W2O5 (Cmmm) / rev-vdW-DF2 / heat of formation: -2.20 eV/atom [experiment: W2O5 (phase not stated): formation enthalpy -1419.2 kJ/mol]
AuHgGe8 (C222, #21) / r²SCAN (remark: doubtful: it includes the strain energy of another functional's geometry) / heat of formation: 0.37 eV/atom
GaSc4N5 (R-3m) / PET-OMat-S (machine-learned potential) / heat of formation: -1.57 eV/atom
La7Pd3 (P6_3mc, #186) / r²SCAN / heat of formation: -0.54 eV/atom
Al4P2AsSb (Cm, #8) / GGA-PBEsol / heat of formation: -0.39 eV/atom
HfTiC (R3m, #160) / vdW-DF (remark: doubtful: it includes the strain energy of another functional's geometry) / heat of formation: -0.71 eV/atom
ZrAgGe (I4/mmm) / GGA-PBE (remark: doubtful: it includes the strain energy of another functional's geometry) / heat of formation: -0.47 eV/atom
Cs2AuAsI6 (P4/mmm, #123) / DFT-LDA (remark: doubtful: it includes the strain energy of another functional's geometry) / heat of formation: -0.99 eV/atom
PbSi4C4Sn (P3m1, #156) / GGA-PBE / heat of formation: 0.31 eV/atom
SrAl2TiO6 (R32, #155) / GGA-PBE (remark: doubtful: it includes the strain energy of another functional's geometry) / heat of formation: -2.78 eV/atom
FePd3Ni3Al (P-4m2) / AM05 (remark: doubtful: it includes the strain energy of another functional's geometry) / heat of formation: -0.25 eV/atom
AlTaO4 (P-4m2, #115) / r²SCAN (remark: doubtful: it includes the strain energy of another functional's geometry) / heat of formation: -3.01 eV/atom
Mg2AuSn (F-43m) / r²SCAN / heat of formation: -0.09 eV/atom
Pb2ZrHfO6 (Fm-3m) / r²SCAN (remark: doubtful: it includes the strain energy of another functional's geometry) / heat of formation: -2.79 eV/atom
CoP (P-6m2) / GGA-PBEsol / heat of formation: -0.44 eV/atom [experiment: CoP (orthorhombic, Pnma): formation enthalpy -30 kcal/mol (298 K)]
ThOs2Ge2 (I4/mmm, #139) / r2SCAN+rVV10 / heat of formation: -0.53 eV/atom